Simulation summary

Q: What does r2SCAN+D3(BJ)-ATM give for a (100)-oriented surface of CuPdSc (Cmcm) (4.2 Å slab)?
A: The electron work function is 4.10 eV.

Q: What does GGA-PBEsol give for Ag_Ir in tetragonal IrV (substituted fraction x = 1/16)?
A: The near-Fermi-level density of states (DOS, window half-width ≈ 0.4 eV) is 0.989 states/eV per atom.

Q: What does r2SCAN+rVV10 give for Ni substituting for Zn (next to 4 Ir and 4 Zn) in TaIrZn2 (F-43m) (1 in 16) (remark: doubtful: the moment doesn't fit the electron count, so bands are partly filled on this k-mesh)?
A: The cell spin magnetic moment is 1.275 μB and the largest local magnetic moment (spin contribution) is 0.491 μB.

Q: What does MACE-MPA-0 (machine-learned potential) give for a (100)-oriented surface of Ni2Pd (Immm) (3.9 Å slab)?
A: The surface energy per unit area is 1.93 J/m2.

Q: What does optPBE-vdW give for dicalcium cuprate (Ca2CuO3) (Immm)?
A: The near-Fermi-level density of states (DOS, window half-width ≈ 0.4 eV) is 0.132 states/eV per atom.

Task: estimate the HSE result for In3YZn2Ge2N8 (C2) (remark: doubtful: it includes the strain energy of another functional's geometry).
Answer: enthalpy of mixing ΔH_mix from the I-42m end members ZnY2GeN4 and ZnIn2GeN4 -6.13 meV/atom

Task: estimate the GGA-PBEsol result for SnAu8 (I4/mmm) (remark: doubtful).
Answer: near-Fermi-level density of states (DOS, window half-width ≈ 0.2 eV) 0.317 states/eV per atom

Task: estimate the MS-PBEl result for Ni5Ir (Amm2) (remark: doubtful: it includes the strain energy of another functional's geometry).
Answer: ΔHf 0.06 eV/atom

Task: estimate the r²SCAN result for Cl substituting for Ge in antifluorite Mg2Ge (Fm-3m) (1 in 16).
Answer: lattice parameter along the a axis 6.396 Å, average distance from the dopant site to its 8 nearest neighbors 3.090 Å and ΔV/V (per-atom volumes) 1.361 %

Q: What does r2SCAN+rVV10 give for Cl_Br in Pb2As3O6Br (P21/m) (substituted fraction x = 1/4)?
A: The substitutional energy is -0.14 eV.

Q: What does HSE give for a (100)-oriented surface of FeTaSi (Pnma) (6.1 Å slab)?
A: The near-Fermi-level density of states (DOS, window half-width ≈ 0.2 eV) is 0.290 states/eV per atom, the spin polarization near EF is -16.89 % and the largest local magnetic moment (spin contribution) is 3.175 μB.

Task: estimate the r²SCAN result for Ag_Au in BiAu4Ba (F-43m) (substituted fraction x = 1/16).
Answer: lattice parameter along the a axis 8.218 Å, average distance from the dopant site to its 6 nearest neighbors 2.878 Å and ΔV/V (per-atom volumes) 0.173 %

Q: What does r2SCAN+rVV10 give for the (110) surface of V3Ir (Fm-3m) (8.4 Å film)?
A: The electron work function is 4.91 eV.

Q: What does PBEsol+DMFT give for Zr_Ca in Ni2YCaAs2 (P-3m1) (substituted fraction x = 1/4)?
A: The largest long-lived d-shell local moment in the paramagnetic state is 0.043 μB and the largest instantaneous d-electron local moment is 0.953 μB.

Task: estimate the PET-OMAD-S (machine-learned potential) result for Pb substituting for Ir in IrSn (P-3m1) (1 in 18).
Answer: substitutional energy 1.58 eV

Q: What does MS0 give for neutral Ag_Al (site 2 of 3) in Al5Ag7Y (C2) (simulation box of 26 atoms)?
A: The near-Fermi-level density of states (DOS, window half-width ≈ 0.4 eV) is 0.315 states/eV per atom.